TaGa (P4/mmm); r²SCAN; D(E) averaged from about 0.2 eV below to about 0.2 eV above E_F 0.389 states/eV per atom; average electron speed at the Fermi level 6.774 10⁵ m/s
orthorhombic TiWCu6 (Pmm2); r²SCAN; D(E) averaged from about 0.2 eV below to about 0.2 eV above E_F 0.359 states/eV per atom
MoTe2, sheet, +1.5% uniaxial strain along a shortest lattice vector; GGA-PBE (remark: doubtful); D(E) averaged from about 0.2 eV below to about 0.2 eV above E_F 0.160 states/eV per atom
cubic Li2CuSn (F-43m); GGA-PBEsol; D(E) averaged from about 0.2 eV below to about 0.2 eV above E_F 0.254 states/eV per atom; average electron speed at the Fermi level 10.05 10⁵ m/s